Calculated properties

[DFT-r2SCAN] AuAg4CuSn4 [Pm], -2% biaxial strain in the (001) plane (remark: doubtful): density of states within about 0.2 eV of the Fermi level = 0.310 states/eV per atom
[DFT-PBEsol] Ba1 Na1 Sb1 Zn1 [F-43m, cubic], same cell size and shape as NaBaHgSb: mean electron effective mass = 0.20 electron masses
[DFT-r2SCAN] LiCa2RuO6 [I4/m], +1.6% uniaxial strain along [110]: density of states within about 0.2 eV of the Fermi level = 0.319 states/eV per atom, spin polarisation near the Fermi level = 98.11 %, largest spin moment on one atom = 0.629 μB, energy relative to the unstrained cell = 0.963 meV/atom, uniaxial stress, positive in tension = 1.741 GPa
[DFT-HSE06] Al1 Hf2 Nb1 [Cmcm, orthorhombic], uniaxial [001] strain of -1%: volume = 19.3 Å³ per atom
[DFT-HSE06] As2 Co2 Ti1 [P-3m1, trigonal], uniaxial [1-100] strain of +1.5%: density of states within about 0.2 eV of the Fermi level = 0.365 states/eV per atom
[HSE12s] PbTe [P63/mmc]: calculated smallest direct gap = 0.446 eV [measured: PbTe (rocksalt, Fm-3m): smallest direct gap 0.32 eV (300 K, direct)]
[HSE06+BSE] H6 Ni1 Pb1 [R-3m, rhombohedral]: refractive index at 589 nm with excitons = 3.342
[HSE12s] O5 Ti4 [I4/m, tetragonal], uniaxial [001] strain of +2%: volume = 9.9 Å³ per atom
[SOGGA] Ag1 O6 Pd1 Pt2 [Cmmm, orthorhombic], +2.4% biaxial strain parallel to (001): density of states within about 0.2 eV of the Fermi level = 0.383 states/eV per atom, energy relative to the unstrained cell = 13.20 meV/atom, mean in-plane stress, positive in tension = 7.809 GPa
[SevenNet-l3i5 (machine-learned potential)] Na1 S4 U1 [R-3m, rhombohedral] (remark: without LO-TO splitting): highest zone-center phonon frequency = 321 cm⁻¹
[LAK] Se1 Te1 Zr1 [P3m1, trigonal], +2.4% biaxial strain parallel to (0001): density of states within about 0.2 eV of the Fermi level = 0.185 states/eV per atom
[revM06] La1 O6 Pt1 Sb1 [P-31m, trigonal] (remark: doubtful: it includes the strain energy of another functional's geometry): energy relative to the P312 order = 57.59 meV/atom
[MACE-MPA-0 (machine-learned potential)] C1 In3 N1 P2 Si1 [Pm, monoclinic]: elastic Debye temperature = 308.5 K
[DFT (LDA)] Na1 P1 Rb2 [P63/mmc, hexagonal]: elastic constant C33 = 27.03 GPa, elastic constant C44 = 11.22 GPa, Poisson's ratio (Hill average) = 0.256, longitudinal speed of sound in a polycrystal = 3.358 km/s, transverse speed of sound in a polycrystal = 1.924 km/s, elastic Debye temperature = 202.6 K
[vdW-DF-cx] ordered MgS0.25Se0.75 [Amm2, orthorhombic], +2.4% biaxial strain parallel to (001): hole mass (harmonic mean over directions) = 0.594 m_e
[DFT (LDA)] Ni3 Pt1 Si2 [P-6m2, hexagonal], 3 GPa: density of states within about 0.2 eV of the Fermi level = 0.550 states/eV per atom
[vdW-DF-C09] Au3 In2 Ni1 Sn3 [P3m1, trigonal]: density of states within about 0.2 eV of the Fermi level = 0.460 states/eV per atom
[DFT-r2SCAN] Ba2 Se2 Te1 [I4/mmm, tetragonal]: calculated smallest direct gap = 1.967 eV
[DFT-HSE06] Mo1 Pt4 S6 Se4 [P3m1, trigonal]: calculated band gap = 0.00 eV
[DFT-r2SCAN] ordered MnCo2Ge0.75Si0.25 [R-3m, rhombohedral]: formation energy = -0.35 eV per atom
[SevenNet-0 (machine-learned potential)] Ag3 W1 [Pm-3m, cubic]: longitudinal speed of sound in a polycrystal = 3.669 km/s, transverse speed of sound in a polycrystal = 1.667 km/s, elastic Debye temperature = 215.0 K
[PET-OMat-S (machine-learned potential)] Mg2Sc2Co [I4/mmm] (remark: without LO-TO splitting): highest zone-center phonon frequency = 268 cm⁻¹
[SevenNet-0 (machine-learned potential)] Co1 Ge2 Ta1 [P4/nmm, tetragonal]: volume = 14.9 Å³ per atom
[WC] chalcopyrite MgSiN2, +2.4% biaxial strain parallel to (001): mean electron effective mass = 0.43 electron masses